According to r2SCAN meta-GGA, an O atom (neighbours Ga at 1.96 Å (which has 5 O), Ga at 2.07 Å (5 O), In at 2.21 Å (5 O), In at 2.22 Å (6 O); 3.74 Å from the defect) at interstitial H (charge -1; as H on metal; nearest metals Ga at 1.7 Å, Zn at 1.8 Å, Ga at 2.9 Å, Zn at 2.9 Å and Ga at 3.2 Å) in amorphous InGaZnO4 (remark: such values missed their lab check; a learned potential made the glass; usually not the lowest form at this charge) has a ¹⁷O QCC (C_Q) of 1.85 MHz and a quadrupolar asymmetry of 0.57.